Calculated properties

Formula	System	Theory	Remark	Result
free-electron attachment to vapor-phase CH₂FCHF₂ releasing one hydrogen atom and leaving CHF₂CHF⁻ as a loosely bound adduct of its fragments	parent molecule: 1,1,2-trifluoroethane	PBE0-D3(BJ)//ωB97X-D3(BJ)	not checked against measurements	thermochemical threshold Eth(0 K) 2.41 eV
amorphous indium gallium zinc oxide with an atomic ratio of In:Ga:Zn = 1:1:2	In atom (neighbours O at 2.07, 2.10, 2.13, 2.14 and 2.36 Å; nearest metal Ga at 3.13 Å; 4.28 Å from the defect) at an O vacancy (charge +1; the missing O was bonded to 1 In, 1 Ga and 2 Zn; nearest metals Zn at 1.8 Å, In at 2.0 Å, Zn at 2.3 Å, Ga at 2.5 Å and Zn at 3.2 Å)	HSE06 on r²SCAN geometries	a learned potential made the glass; it may ionize in a larger cell; this form is never the stable one in HSE06	site-projected s spin magnetisation (PAW sphere) 0.003 electrons; p component of the local spin magnetization in the PAW sphere 0.000 electrons; d-orbital spin population in the atom's PAW sphere 0.000 electrons
dissociative electron attachment to gas-phase TaF₂Cl₃ yielding TaF₂Cl₂⁻ + Cl	-	r²SCAN-D4//ωB97X-D3(BJ)	not checked against measurements	thermochemical threshold Eth(0 K) 2.35 eV
isolated Ru adatom on Cu(111) under 1.5% biaxial compressive strain	-	RPBE	the same calculation in r2SCAN+rVV10 missed its lab check on metal adatoms	Eb of the adatom relative to the free atom (negative = bound) -2.704 eV